Calculated properties

DFT (PBE) predicts that the (001) surface plane of CsGaS2-mC16 (thickness t = 11.0 Å) has an electron affinity of 2.59 eV.
DFT (r2SCAN) predicts that the (100) surface plane of ordered MgS0.6Te0.4 in I-4m2 (thickness t = 8.6 Å) has an electron affinity of 3.00 eV.
DFT (PBEsol) predicts that the (100) surface plane of TaPO5 in P4/nmm (thickness t = 9.7 Å) has an electron affinity of 5.08 eV.
DFT (PBEsol) gives the (100) surface plane of zirconia (ZrO2) in P4_2/nmc (thickness t = 3.6 Å) an electron affinity of 2.64 eV. In the lab, ZrO2 (phase not stated) shows an electron affinity of 2.5 eV.
TPSS gives the (001) surface plane of rock-salt barium selenide (thickness t = 13.1 Å) an electron affinity of 2.29 eV. As measured, BaSe (cubic, Fm-3m) has an electron affinity of 0.95 eV (298 K).
DFT (PBE) predicts that a 2D sheet of InAl2Se2S (remark: doubtful) has an electron affinity of 4.01 eV.
HSE06@PBE gives the (11-20) surface plane of LiNbO3-type magnesium metasilicate (thickness t = 9.7 Å) an electron affinity of 2.29 eV.
revPBE+D3(BJ) gives the (10-10) surface of Mg4PBr5 in P-62m (20.4 Å film) an electron affinity of 3.42 eV.